Compound & Space group & System & Method & Remark & Result \\
\hline
the aqueous cleavage of the Si-N bond of Si(SiH3)(NH2)2-NHSiH3 (a cluster model of silicon-rich nitride) by H3PO4 & - & 3 further explicit waters, etchant at 1 mol/L, associative path & ωB97M-V/SMD//B3LYP-D4 & this method missed its lab check; no saddle was found, so a constrained structure stands in for it & G(TS1) − G(separated reactants) for Si–O bond formation with H transfer at 25 °C 15.7 kJ/mol; Gibbs free energy of the fourth transition state (Si-N bond cleavage) relative to the separated reactants at 25 °C -22.8 kJ/mol \\
ferroelectric LiNbO$_{3}$ & - & ruthenium-for-niobium substitution & G₀W₀@r²SCAN + r²SCAN relaxation energies & less sure for a partly filled d or f shell; the host's gap is unsure; not converged with the cell's size; not checked against measurements & charge-state transition level (-2/-3) referenced to the VBM 4.14 eV \\
the reaction Ru(tmm)* + O* → Ru(CH2C(CH)CH2)* + OH* on Ru(10-11) & - & tmm: trimethylenemethane & rev-vdW-DF2 & this method missed its lab check & activation barrier with respect to the separately adsorbed reactants 1.38 eV \\
the aqueous cleavage of the Si-N bond of SiF3-N(SiH3)2 (a cluster model of silicon nitride) by water (helped by HF) & - & 3 further explicit waters, etchant at 1 mol/L, associative path & ωB97M-V/C-PCM//B3LYP-D4 & this method missed its lab check; in ωB97M-V/SMD it lies below a neighboring minimum, so is no barrier from that side & Gibbs free energy change at 25 °C from the separated reactants to transition state 4 (H-transfer step) -11.7 kJ/mol \\
4H-SiC & - & interstitial boron, spin-polarized, total moment 0 μB at charge state +3 and 1 μB at charge state +2, not the lowest-energy structure but a metastable one at charge state +2 & r²SCAN & one vibration describes it poorly; such values missed their lab check & Huang–Rhys factor for lattice relaxation after the charge-state change +2 → +3, evaluated in charge state +3 15; 1D effective phonon energy ħΩ, charge +3, +3/+2 CCD 56 meV; 1D effective phonon energy ħΩ, charge +2, +3/+2 CCD 52 meV \\
amorphous oxide with a metal composition of In:Ga:Zn = 4:2:3 & - & In atom (bonded to 5 O; 2.46 Å from the defect) at interstitial H (charge -1; as H on metal; nearest metals In at 1.8 Å, In at 2.2 Å, Zn at 2.4 Å, In at 2.5 Å and In at 3.1 Å) & LAK on r²SCAN geometries & such values missed their lab check, which had only other elements; a learned potential made the glass; usually not the lowest form at this charge & nuclear quadrupole interaction constant C_Q(¹¹⁵In) 251 MHz \\
slab model of the monoclinic Hf$_{0.5}$Zr$_{0.5}$O$_{2}$ ($\bar{1}$11) surface (P21/c, free-standing, 8 cation layers) & - & Hf and Zr ordered on alternating planes, unpassivated & r²SCAN+rVV10 & not checked against measurements; the k-mesh can miss a band edge & electron affinity χ referenced to the bulk CBM on the side with the higher vacuum level 2.97 eV; electron affinity from the bulk CBM at the surface with the lower vacuum level 2.94 eV \\
polar orthorhombic (Pca21) ZrO2 with Ce on 12.5% of the cation sites & - & (111) film at +2% biaxial strain, one quasi-random Zr28Ce4O64 cell & r²SCAN & not checked against measurements & average clamped static dielectric constant 32.3; static dielectric constant normal to the film at fixed strain 30.8; direction-averaged optical permittivity 5.27; static k value along the long a-axis at fixed strain 24.7; strain-clamped static dielectric constant ε$_{bb}$ 34.2; static dielectric constant parallel to the polarization axis c at constant strain 38.2 \\
gas-phase reaction SiCl2(CH3)2 → SiCl2(CH2)(CH3) + H & - & - & a collision-limit estimate on r²SCAN-D4//PBE0-D3(BJ) with Lindemann falloff & not checked against measurements & log10 of the upper limit to the rate constant in s⁻¹ at 300 °C in 100 Pa of N$_{2}$ -19.5 \\
a free-standing (101) film of 2 cation layers cut from anatase (I41/amd) TiO2 & - & bare & one-shot HSE06 on r²SCAN+rVV10 orbitals and geometries & not checked against measurements; these methods wrongly put other TiO2 phases below rutile & relative energy with respect to the bulk rutile phase (P42/mnm) 213.6 meV per cation; bulk energy of the corresponding polymorph with respect to rutile (P42/mnm) -90.5 meV per cation \\
fluorosilicate glass (SiOF) with 7% F (modelled as Si36F8O68) & - & one NH3 molecule & transition-state theory on r²SCAN+rVV10 & not checked against measurements; the glass is a bond-switching model; may hold only below about 10^5 Pa; uncertain by an order of magnitude or more; a real film may be far more permeable; in some cells a lower path may be missing & 5-cell median of log₁₀ permeability at 25 °C in the dilute limit, with permeability in mol·m/(m²·s·Pa) -20.6 \\
Ga2O3 & C2/m & β-gallia-type structure, axes b < c < a, β = 104°, in shear on (100) along [001], other stresses relaxed & HSE06 on r²SCAN geometries & the same calculation in r2SCAN missed its lab check & theoretical shear strength estimated at the r2SCAN peak-stress strain 15.9 GPa \\
the reaction Hf(CH2)* → Hf* + CH2* on Hf/N-terminated HfN(100) & - & - & RPBE//rev-vdW-DF2 & this method puts whole depositions too far uphill; the program warned about an electronic state & ΔE$_{r}$ (each adsorbed species calculated separately) 1.48 eV \\
zincblende SiGe & - & silicon vacancy next to a carbon-for-silicon substitution, chemically ordered alloy, total spin moment of 1 μ_B in the -1 charge state and 0 μ_B in the -2 charge state & DD-r²SCAN & the spin is unsure; the same atoms are lower as another defect; a lower electronic state was found; such values missed their lab check & photoluminescence linewidth at 0 K for recombination of a valence-band hole with the defect in charge state -2 0.07 eV \\
adsorbate-free CoSi$_{2}$(111) cut to expose an intact Si-Co-Si sandwich layer & - & F atom (bonded to Si of the surface) of reacted hexafluorobutadiene (split into C4F5 (on Co and Si) and F (on Si)), adsorbed at a surface density of 0.91 × 10¹⁴ per cm² & r²SCAN ΔSCF on r²SCAN+rVV10 geometries & not checked against measurements; other products may be lower & F 1s binding energy shift relative to F bonded to C in gas-phase C$_{4}$F$_{6}$ (1.35 Å from its heavy neighbor), with the adsorbate-free surface's work function added -3.92 eV; initial-state part of the F 1s shift (relative to F bonded to C in gaseous C4F6, 1.35 Å from its heavy neighbour, after adding the adsorbate-free surface's work function) -1.11 eV; final-state (screening) part of the F 1s shift (relative to F bonded to C in gaseous C4F6, 1.35 Å from its heavy neighbour, after adding the adsorbate-free surface's work function) -2.81 eV \\
SiClI2 adsorbed on Si-terminated ZrSi2(021) (axes c < a < b) & - & - & optB88-vdW//rev-vdW-DF2 & the same calculation in rev-vdW-DF2 missed its lab check & E$_{form}$ using HCl, SiH$_{4}$, HI and H$_{2}$ gases as references -3.59 eV \\
Si(100)-(2×1) passivated with one Br per dimer atom (two per dimer) & - & etch step (*Si)2(*SiBr)SiBr + HBr(g) → (*Si)(*SiBr)SiBr2 + *SiH (HBr breaking the Si-Si back bond), surface area of 1.18 nm² per cell & transition-state theory on RPBE//r²SCAN+rVV10 & r2SCAN+rVV10 missed its lab check on barriers; a higher saddle may lie on the way; other bonds change too & log10 of the pseudo-first-order rate constant in s⁻¹ per free site, from the gas at 1 Torr and 25 °C -46.0; log10 of the pseudo-first-order rate constant in s⁻¹ per free site, from the gas at 1 Torr and 250 °C -25.1; log10 of the pseudo-first-order rate constant in s⁻¹ per free site, from the gas at 1 Torr and 600 °C -13.9 \\
uncovered Cu(111) surface & - & reaction ZnEt2 → ZnEt* + Et* (dissociative adsorption), A = 0.88 nm² per surface cell & r²SCAN+rVV10 & not checked against measurements & E$_{ads}$ of the unreacted molecule (negative = bound) -1.17 eV; energy of reaction, from isolated reactants to product -1.55 eV \\
amorphous oxide with a metal composition of In:Ga:Zn = 2:1:2 & - & Zn atom (bonded to 6 O; to 5 O without the defect; 3.66 Å from the defect) at an O vacancy (charge 0; the missing O was bonded to 1 In and 2 Ga; nearest metals Ga at 1.2 Å, In at 1.9 Å, Ga at 2.1 Å, Ga at 3.3 Å and Zn at 3.4 Å) & r²SCAN & not checked against measurements; a learned potential made the glass; it may ionize in a larger cell; with the core hole its sign may differ & initial-state Zn 1s core-level binding energy shift relative to the Zn average in the defect-free film -0.29 eV; initial-state Zn 1s core-level binding energy shift relative to the same atom in the defect-free structure -0.40 eV \\
beta-Si3N4 & P63/m & interstitial S, in the lowest form on its migration path & HSE & a rival form or path lies close; not checked against measurements & lowest of the three principal elastic dipole components, charge -2, Fermi level pinned to the VBM (positive = lattice dilation) 2.3 eV; elastic dipole tensor, middle principal component, q = -2, E$_{F}$ at VBM, positive if the defect expands the lattice 2.3 eV; P$_{max}$(q = -2, E$_{F}$ = E$_{VBM}$), largest eigenvalue of the elastic dipole tensor (positive = expansion) 9.2 eV \\
amorphous ternary oxide containing indium and zinc in a mole ratio of 1 to 3 & - & Zn atom (bonded to 4 O at 1.87 to 2.10 Å), non-defective cell, melt-quench realization 2 & r²SCAN with semicore states & such values missed their lab check; a learned potential made the glass & ⁶⁷Zn quadrupole coupling constant (C_Q) -27.0 MHz \\
rutile TiO2 with 2 La for Ti and 2 F for O in 8 formula units & - & lowest arrangement found, stress-free, space group P1, the ideal rutile cell's axes a ≤ b & LDA & not checked against measurements; the rutile cell is partly reconstructed & a-axis lattice constant 5.148 angstrom; length of lattice vector b 5.151 angstrom; cell length c 2.948 angstrom; V$_{cell}$/Z 37.88 Å^3; largest deviation of α, β or γ from 90° 13.9 deg \\
bare Mo(110) & - & bis(ethylcyclopentadienyl)ruthenium adsorbed on a full inhibitor layer of acetylacetone (enol) (bound by Hacac → C5H7O2* + ½ H2; 3.3 per nm²), 1.54 nm² cell, gas at 10 Pa & transition-state theory on optB88-vdW//r²SCAN+rVV10 & not checked against measurements; with estimated vibrations & log10 of the fractional coverage of physisorbed or chemisorbed intact molecules in equilibrium with the gas at 250 °C, not counting reactions -7.4 \\
wurtzite Al0.83Sc0.17N with Y on 2.08% of the cation sites & - & stress-free, one quasi-random Al39Sc8YN48 cell, uniform polarization reversal through the layered hexagonal structure & HSE06 on r²SCAN+rVV10 geometries & - & computed bandgap energy (at the transition state) 3.51 eV \\